compound; space group; system; theory; remark; substitution energy [eV]
MoAl5; C2/c; Co substituting for Al (next to 9 Al and 3 Mo), 1 in 30; HSE06 hybrid DFT; doubtful: it includes the strain energy of another functional's geometry; -0.18